1. short-circuited Rh(110)/Hf0.5Zr0.5O2(001)/Rh(110) capacitor with a polar Pca2_1 film, 8 cation planes thick, ordered alloy, fcc Rh strained to fit the film, abrupt single-domain model, polarization counted from cubic fluorite, polarized from bottom to top, with one O moved from the film's outermost layer into the electrode at the bottom interface, one per 79 Å², neutral cell, planes counted from the interface that the polarization points away from: r2SCAN+rVV10 (remark: not checked against measurements; an electrode reconstructed; the defect may be spread over several sites) defect-induced band shift in cation layer 1 with respect to the Fermi level -0.19 eV
2. shorted metal-ferroelectric-metal structure of Pca2_1 Hf0.5Zr0.5O2(001) with Ti-terminated TiC(111) as top and bottom electrodes, 8 cation planes thick, ordered alloy, rock-salt TiC strained to fit the film, abrupt single-domain model, polarization counted from cubic fluorite, polarized from bottom to top, with one O moved from the film's outermost layer into the electrode at the bottom interface, one per 79 Å², neutral cell, planes counted from the interface that the polarization points away from: r2SCAN+rVV10 (remark: not checked against measurements; an electrode reconstructed; the defect may be spread over several sites; the film became distorted at an interface) defect-induced band shift in cation layer 1 with respect to the Fermi level 0.27 eV, defect-induced band shift in cation layer 2 with respect to the Fermi level 0.19 eV, defect-induced band shift in cation layer 3 with respect to the Fermi level 0.23 eV, defect-induced band shift in cation layer 4 with respect to the Fermi level 0.18 eV, defect-induced band shift in cation layer 5 with respect to the Fermi level 0.13 eV, defect-induced band shift in cation layer 6 with respect to the Fermi level 0.07 eV
3. a shorted capacitor of polar (Pca21) Hf0.5Zr0.5O2 (111) between Pt(111) electrodes, 6 cation planes thick, ordered alloy, fcc Pt strained to fit the film, abrupt single-domain model, polarization counted from cubic fluorite, polarized from bottom to top, with one O vacancy just above cation plane 4 from the bottom (by its place in the cubic fluorite), on a site that is fourfold in the bulk, one per 45 Å², neutral cell, planes counted from the interface that the polarization points away from: r2SCAN+rVV10 (remark: not checked against measurements; an electrode reconstructed) defect-induced band shift in cation layer 1 with respect to the Fermi level -0.34 eV, defect-induced band shift in cation layer 2 with respect to the Fermi level -0.63 eV, defect-induced band shift in cation layer 3 with respect to the Fermi level -1.04 eV, defect-induced band shift in cation layer 4 with respect to the Fermi level -0.95 eV, defect-induced band shift in cation layer 5 with respect to the Fermi level -0.79 eV, defect-induced band shift in cation layer 6 with respect to the Fermi level -0.32 eV
4. shorted MIM capacitor with a wurtzite Al0.67Sc0.33N(0001) dielectric and W(110) electrodes, 8 cation planes thick, ordered alloy with zigzag chains of the rarer cation, bcc W strained to fit the film, abrupt single-domain model, polarized from bottom to top, with one N moved from the film's outermost layer into the electrode at the bottom interface, one per 83 Å², neutral cell, planes counted from the interface that the polarization points away from: r2SCAN+rVV10 (remark: not checked against measurements) defect-induced band shift in cation layer 1 with respect to the Fermi level -0.12 eV, defect-induced band shift in cation layer 2 with respect to the Fermi level 0.00 eV, defect-induced band shift in cation layer 3 with respect to the Fermi level 0.09 eV, defect-induced band shift in cation layer 4 with respect to the Fermi level 0.07 eV, defect-induced band shift in cation layer 5 with respect to the Fermi level 0.04 eV, defect-induced band shift in cation layer 6 with respect to the Fermi level 0.03 eV
5. a shorted capacitor of wurtzite AlN (0001) between W(110) electrodes, 8 cation planes thick, bcc W strained to fit the film, abrupt single-domain model, polarized from bottom to top, with one N vacancy in the layer of cation plane 5 from the bottom, one per 42 Å², neutral cell, planes counted from the interface that the polarization points away from: r2SCAN+rVV10 (remark: not checked against measurements) defect-induced band shift in cation layer 1 with respect to the Fermi level -0.12 eV, defect-induced band shift in cation layer 2 with respect to the Fermi level -0.63 eV, defect-induced band shift in cation layer 3 with respect to the Fermi level -1.15 eV, defect-induced band shift in cation layer 4 with respect to the Fermi level -1.65 eV, defect-induced band shift in cation layer 5 with respect to the Fermi level -2.02 eV, defect-induced band shift in cation layer 6 with respect to the Fermi level -1.32 eV
6. short-circuited Ti(0001)/Hf0.5Zr0.5O2(001)/Ti(0001) capacitor with a polar Pca2_1 film, 8 cation planes thick, ordered alloy, hcp Ti strained to fit the film, abrupt single-domain model, polarization counted from cubic fluorite, polarized from bottom to top, with one O moved from the film's outermost layer into the electrode at the bottom interface, one per 79 Å², neutral cell, planes counted from the interface that the polarization points away from: r2SCAN+rVV10 (remark: not checked against measurements; the film became distorted at an interface) defect-induced band shift in cation layer 1 with respect to the Fermi level 0.10 eV, defect-induced band shift in cation layer 2 with respect to the Fermi level 0.07 eV, defect-induced band shift in cation layer 3 with respect to the Fermi level 0.06 eV, defect-induced band shift in cation layer 4 with respect to the Fermi level 0.04 eV, defect-induced band shift in cation layer 5 with respect to the Fermi level 0.04 eV, defect-induced band shift in cation layer 6 with respect to the Fermi level 0.02 eV